Simulation summary

formula & space group & system & functional & remark & result \\
\hline
bixbyite In2O3 & Ia-3 & Hf on In's site next to interstitial O, charge -1, on the In site with 6 O at 2.13 to 2.23 Å, atom: In with 7 O at 2.14 to 2.59 Å, 2.1 Å from the defect & r2SCAN & - & ground-state q_Bader(In) 1.96 e; shift in the QTAIM atomic charge of In from its value in the defect-free crystal 0.03 e \\
bare a-InGaZnO4 surface & - & surface In atom (bonded to 6 O; 3.7 Å below the adsorbate-free surface's top heavy atom) beside reacted InEt3 (split into C4H10In (on O) and C2H5 (on In)), adsorption density 0.86 nm⁻² & r2SCAN on r2SCAN+rVV10 geometries & one small patch, and a learned potential made the glass; other products may be lower & ground-state partial charge on In from Bader analysis 1.92 e; Bader charge on In in the core-hole state, including the charge of the hole 2.33 e \\
bare, unpassivated (110) InP & - & surface In atom (bonded to 3 P, and to N of the adsorbate; 0.1 Å below the adsorbate-free surface's top heavy atom) beside the adsorbed product of the step SiMe3(NMe2) → SiMe3* + NMe2*, adsorption density 0.68 nm⁻² & r2SCAN on r2SCAN+rVV10 geometries & the product may have lower forms & ground-state partial charge on In from Bader analysis 1.12 e; Bader charge on In in the core-hole state, including the charge of the hole 1.31 e \\
hydroxylated wurtzite ZnO(0001), with 5.6 bridging OH per nm² & - & In atom (in C2H6In; bonded to 2 C, and to 2 O of the surface) of the adsorbed product of the step O-H* + InMe3 → O-InMe2* + CH4, coverage 0.92 per nm² & r2SCAN on r2SCAN+rVV10 geometries & the slab has an unscreened polarization field; the product may have lower forms & ground-state partial charge on In from Bader analysis 1.44 e; Bader charge on In in the core-hole state, including the charge of the hole 1.83 e; change in adsorbate Bader electron population from the ground state to the core-hole state (overestimates electron transfer) 0.25 \\